Calculated properties

1. a-InGaZnO4 at a low density of 4.75 g/cm³, O atom (bonded to 1 In, 1 Ga and 1 Zn; 3.56 Å from the defect) at an O vacancy holding two H (charge 0; as two H on metals; the missing O was bonded to 2 In, 1 Ga and 1 Zn; nearest metals In at 2.0 Å, Ga at 2.3 Å, In at 2.5 Å, Zn at 2.5 Å and Zn at 3.4 Å): r2SCAN (remark: such values missed their lab check; a learned potential made the glass) ¹⁷O quadrupole coupling C_Q (eQV_zz/h) 5.14 MHz, quadrupolar asymmetry parameter η_Q 0.32
2. monoclinic (P21/c) Hf0.5Zr0.5O2 with Mn on 9.38% of the cation sites and compensating vacancies on 4.69% of the O sites, stress-free, one quasi-random Zr15Hf14Mn3O61 cell: LDA ⟨ε^S⟩, static relative permittivity 18.1, smallest principal static relative permittivity, strain-clamped 16.0, intermediate principal static κ at fixed strain 18.8, largest principal static relative permittivity ε^S 19.5
3. gaseous ZnMe(SiH3), name: methyl(silyl)zinc: ωB97M-V//ωB97X-D3(BJ) (remark: not checked against measurements) vertical ionization energy 9.16 eV, adiabatic ionization energy (AIE) 8.65 eV
4. amorphous In-Ga-Zn oxide (In:Ga:Zn = 10:1:1), Ga atom (with a share of the trapped electrons; neighbours O at 1.85 and 1.86 Å; nearest metal In at 2.90 Å; 2.86 Å from the defect) at an O vacancy holding one H (charge -1; as H on metal; the missing O was bonded to 3 In; nearest metals In at 2.1 Å, In at 2.2 Å, In at 2.4 Å, Ga at 2.9 Å and In at 3.5 Å): r2SCAN (remark: a learned potential made the glass; it may ionize in a larger cell; metals trap two of the electrons, and in HSE06 such forms are almost never as stable as charge +1; includes a lasting rearrangement of the glass) defect-induced increase in the s-electron population of the atom's sphere 0.24
5. gas-phase reaction Ni(acac)2 → Ni(acac)(CH3) + CH3C(O)CHCO, acac: acetylacetonate: r²SCAN-D4//PBE0-D3(BJ) (remark: the same calculation in ωB97M-V missed its lab check on main-group barriers; the saddle lies below the separated products; the program warned about an electronic state; a ground state's spin is unsure; a bond opens before this saddle, over an unknown barrier; the products need a change of spin) one-step enthalpy of activation, 298 K 168.0 kJ mol⁻¹
6. CH3CHCH2* → CH3CHCH* + H* on the Si-terminated NiSi2(111) surface: rev-vdW-DF2 (remark: not checked against measurements) ΔE_rxn (species adsorbed separately) 0.30 eV
7. gas-phase reaction AlH2(dmap) → AlH2(CH3NCH2CH(CH3)O) + CH3, dmap: 1-dimethylamino-2-propoxide: optB88-vdW//PBE0-D3(BJ) (remark: not checked against measurements) reaction enthalpy Δ_rH at T = 298 K 296.2 kJ mol⁻¹
8. bare Ru(0001), ordered monolayer of the thiol C12H23F3S (R-SH → RS* + ½ H2, R = 12,12,12-trifluorododecyl): BEEF-vdW on rev-vdW-DF2 geometries (remark: not checked against measurements; a small difference, which magnifies errors) grafting energy per additional molecule between grafting densities of 3.17 and 3.97 nm⁻² (negative = favourable) -2.7 eV, grafting energy per additional molecule between grafting densities of 3.97 and 4.54 nm⁻² (negative = favourable) -2.0 eV